DFT results

Compound  Space group  Functional  Result
CaHf2Pd3  P4/mmm, tetragonal  r2SCAN  Hf 5d electron count per atom (filled states) 2.9; Hf 5d-band center vs. EF (occupied states) -2.87 eV; Pd 4d electron count per atom (filled states) 9.2; Pd 4d-band center vs. EF (occupied states) -3.81 eV
KMnZrSe3  Cmcm  r2SCAN+rVV10  K 3p electron count per atom (filled states) 6.0; K 3p-band center vs. EF (occupied states) -14.98 eV; Mn 3d electron count per atom (filled states) 5.5; Mn 3d-band center vs. EF (occupied states) -3.37 eV; Zr 4d electron count per atom (filled states) 2.9; Se 4p electron count per atom (filled states) 4.8
ReNClF5  P2_1/m, monoclinic  r2SCAN+rVV10  Re 5d electron count per atom (filled states) 3.8; VBM-referenced center of mass of the occupied Re 5d partial DOS -5.12 eV; N 2p electron count per atom (filled states) 3.3; VBM-referenced center of mass of the occupied N 2p partial DOS -4.00 eV; Cl 3p electron count per atom (filled states) 4.4; VBM-referenced center of mass of the occupied Cl 3p partial DOS -2.81 eV
FePtSnO6  P42nm  r2SCAN+U  Fe 3d electron count per atom (filled states) 5.6; Fe 3d-band center vs. EF (occupied states) -5.99 eV; Pt 5d electron count per atom (filled states) 7.3; Pt 5d-band center vs. EF (occupied states) -4.37 eV; Sn 5s electron count per atom (filled states) 0.6; Sn 5s-band center vs. EF (occupied states) -6.98 eV